Computed values

Calculations on Al4P3As [Cm] with PET-MAD-S 1.6 (machine-learned potential) yield an incompressibility of 76 GPa.

With HSE06@PBE, we obtain for the SnGeO4(010) surface [P21/c] (9.8 Å film) a theoretical band-gap energy of 2.78 eV.

With GGA-PBE, we obtain for Al3Sb2As [P3m1] a length of lattice vector a of 4.288 Å and a c-axis lattice parameter of 10.49 Å.

With r²SCAN, we obtain for a neutral Va_Ti center in AlNbTiC [P-3m1] (32-atom cell) an electronic density of states near the Fermi level (within about 0.4 eV) of 0.513 states/eV per atom.

With GGA-PBEsol, we obtain for Ag6Ca6As5P [P-6] a theoretical band-gap energy of 0.00 eV.

Calculations on a neutral Al_Ga center (site 3 of 3) in AlGa3P4 [P3m1] (32-atom cell, from the pure elements) with PBE+D3(BJ) (remark: doubtful: it includes the strain energy of another functional's geometry) yield a ΔEf of -0.35 eV.

Calculations on a neutral Va_Y center in fergusonite yttrium niobate (24-atom cell) with r²SCAN yield a net spin magnetic moment per cell of 3.002 μ_B and a max. atomic spin moment ms of 0.478 μ_B.

With GGA-PBEsol, we obtain for a neutral Y-on-Sc antisite (site 1 of 2) in Sc2YAlO6 [Cm] (30-atom cell) a mean outward displacement of first-shell atoms from the defect site of 0.089 Å and a maximum change in position of a host atom of 0.203 Å.

With LDA, we obtain for a slab model of the (001) surface of Cu2Ti (about 9 Å thick (on the ordered crystal's own axes), with Co for the outermost Cu) a net magnetization of 0.10 μB per atom.

Calculations on MgZnCdO3 [Cm] with r²SCAN (remark: doubtful: it includes the strain energy of another functional's geometry) yield an alloy formation enthalpy from the Cm parent compounds MgZn2O3 and MgCd2O3 of 7.194 meV atom⁻¹.

With PBE0@PBE, we obtain for the (10-10) surface of 4H-SiC [P63mc] (10.7 Å film, hydrogen-capped) an E_vac − E_CBM of 1.73 eV.

Calculations on a P_Si center (site 3 of 3) in CSi7 [R3] (1 in 28) with GFN1-xTB (tight binding) yield an electronic density of states near the Fermi level (within about 0.4 eV) of 0.251 states/eV per atom.

With SevenNet-0 (machine-learned potential), we obtain for the NbTaC2(11-20) surface [P-6m2] (5.6 Å film) a surface energy of 2.02 J/m2.

Calculations on the (110) surface of B2 RuAl [Pm-3m] (8.4 Å film) with r²SCAN yield a work function of 4.72 eV.

With r²SCAN, we obtain for PbIn4Te3 [I4/mcm] a theoretical highest occupied to lowest unoccupied eigenvalue gap of 0.000 eV.

Calculations on the Pt2Mo-type Ni2V(100) surface (5.0 Å film) with GGA-PBEsol yield a surface energy of 3.06 J/m2.

Calculations on the (0001) surface of Pt2Sn3 [P63/mmc] (19.5 Å film) with r²SCAN yield a surface energy of 0.84 J/m2.

With WC, we obtain for the Al2In3P3As2(11-20) surface [R3m] (4.1 Å film) a theoretical minimum direct band gap of 2.032 eV.

With MACE-MPA-0 (machine-learned potential), we obtain for a neutral N_i center in aluminum nitride [F-43m] (54-atom cell, Al-rich) a ΔEf of 7.24 eV.

With GGA-PBEsol, we obtain for a free-standing 2D crystal of Ga3AlSe2S2 (remark: doubtful) an E_vac − E_CBM of 3.78 eV.

With r²SCAN, we obtain for a neutral P vacancy (site 3 of 3) in TaNb3AsP3 [Cm] (24-atom cell) an electronic density of states near the Fermi level (within about 0.4 eV) of 0.361 states/eV per atom.

Calculations on a free-standing 2D crystal of MoWSe3Te [P2/m] (2 layers) with GGA-PBE yield a VBM depth below vacuum of 5.19 eV.

Calculations on CaCu5-type lanthanum pentanickel [P6/mmm] with LDA yield a net magnetization of 0.21 μB per atom.

With MACE-MPA-0 (machine-learned potential), we obtain for Cu6Te2SSe3 [P3m1] a largest normal-mode wavenumber at the simulation cell's Brillouin-zone center of 279.0 cm⁻¹.